isotropic Eliashberg theory in PBEsol predicts that MgAl2 (space group Immm) has an isotropic Eliashberg T_c of 1.3 K. r2SCAN+rVV10 predicts that K2AuBi (space group Cmcm) has a mass density of 5.87 g/cc, an energy relative to competing phases of -23 meV/atom and an energy of cohesion of 2.54 eV per atom.